amorphous InGaZnO4 quenched at 3 K/ps, Ga atom (bonded to 4 O; 3.76 Å from the defect) at an O vacancy (charge 0; the missing O was bonded to 2 In, 1 Ga and 1 Zn; nearest metals Zn at 1.5 Å, In at 1.9 Å, Ga at 2.1 Å, In at 3.0 Å and Ga at 3.6 Å) by HSE06 on r2SCAN geometries (remark: such values missed their lab check; a learned potential made the glass; includes a lasting rearrangement of the glass; the sign means little, as η is near 1) -> quadrupole interaction constant C_Q of the ⁷¹Ga nucleus -12.4 MHz